Computed values

crystal & symmetry & case & method & remark & result \\
\hline
Ni-Al compound Ni$_2$Al & I4/mcm, #140 & - & HSE06 & - & DOS within ~0.4 eV of E$_F$ 0.380 states/eV per atom \\
CV$_2$ & P$\bar{3}$m1, #164 & - & MS2 & doubtful: the average over energy may be far from the value at the Fermi level itself, and can even change the other way & DOS within ~0.4 eV of E$_F$ 0.532 states/eV per atom \\
strontium zirconium arsenide SrZrAs$_2$ & P6$_3$/mmc, #194 & - & HSE06 & - & DOS within ~0.4 eV of E$_F$ 0.120 states/eV per atom \\
magnesium cadmium selenide MgCdSe$_2$ & P4/mmm, #123 & - & r2SCAN & - & DOS within ~0.4 eV of E$_F$ 0.125 states/eV per atom \\
Mn-Cr compound MnCr & P4/nmm, #129 & (2+2) SL & BEEF-vdW & - & DOS within ~0.4 eV of E$_F$ 1.411 states/eV per atom \\
A15 IrV$_3$ & Pm$\bar{3}$n, #223 & - & PBEsol & - & DOS within ~0.4 eV of E$_F$ 0.814 states/eV per atom \\
La-Ag-Pb compound LaAgPb & P6$_3$mc, #186 & - & PBEsol & - & DOS within ~0.4 eV of E$_F$ 0.266 states/eV per atom \\
Mg-Ir-Zn compound MgIrZn & Amm2, #38 & - & MGGAC & - & DOS within ~0.4 eV of E$_F$ 0.257 states/eV per atom \\
Nb2SiB & P63/mmc & - & SCAN & - & DOS within ~0.4 eV of E$_F$ 0.410 states/eV per atom \\
Mo-Rh-Al compound MoRh$_2$Al$_3$ & P4/mmm, #123 & - & LDA & - & DOS within ~0.4 eV of E$_F$ 0.613 states/eV per atom; maximum spin magnetic moment on a single atom 0.000 Bohr magnetons \\
Pd-Sn compound Pd$_3$Sn & Pmmn, #59 & - & mBEEF & - & DOS within ~0.4 eV of E$_F$ 0.397 states/eV per atom \\
WC-type tantalum monocarbide & P$\bar{6}$m2, #187 & - & MS-PBEl & - & DOS within ~0.4 eV of E$_F$ 0.737 states/eV per atom \\
C15 Cr$_2$Nb & - & - & r2SCAN & - & DOS within ~0.4 eV of E$_F$ 1.033 states/eV per atom \\
Cu$_3$FeS$_2$Se$_2$ & Cmm2, #35 & (1+1) SL & HISS & - & DOS within ~0.4 eV of E$_F$ 0.303 states/eV per atom; spin polarisation of the electronic states near the Fermi level 88.49 %; maximum spin magnetic moment on a single atom 3.582 Bohr magnetons \\
rock-salt CdTe & Fm-3m & - & LDA & - & DOS within ~0.4 eV of E$_F$ 0.432 states/eV per atom \\
GeSnC & I41md & - & MS-B86bl & - & DOS within ~0.4 eV of E$_F$ 0.325 states/eV per atom \\